Simulation summary

Compound; Space group; System; Method; Remark; Work function [eV]
NiDy2BaO5; Immm; (1 0 0) surface plane, 7.5 Å slab; DFT-PBEsol; -; 3.0
CoNiCu2; R3m; (11-20) surface, 7.4 Å film; HISS; doubtful; 4.2
ZrSnSe4; C2/m; sheet, 1 layer; rev-vdW-DF2; -; 6.1
BaAs3; P21/c; (010) surface, 11.7 Å film; r²SCAN+D3(BJ)-ATM; -; 4.0
TiVC; I-42d; (110) surface, 4.8 Å film; DFT-r2SCAN; doubtful: the cells may be in different spin or electronic states, so their differences needn't come from the stated change; 2.9
PdAu4Ag3; I4/mmm; (100) surface, 8.1 Å film; DFT-PBEsol; -; 4.9
HfNbCSn; -; (10-10) film, about 8 Å thick, with Al for the outermost Sn; DFT-PBEsol; -; 3.9
NaZr2AsTe2; R-3m; (11-20) surface, 5.9 Å film; rMS-RPBEl; -; 3.8
Ni3Sc2Si; P63/mmc; (10-10) surface plane, 4.3 Å slab; HSE12; -; 3.5
ScCo4Sn2Ge4; I-42m; (001) surface, 4.1 Å film; DFT-PBEsol; -; 4.9
Ta10Ge7; P-31m; (10-10) surface plane, 13.4 Å slab; DFT-PBEsol; -; 4.7
W3Nb4; R-3m; (0001) surface plane, 6.5 Å slab; HISS+SOC; -; 4.1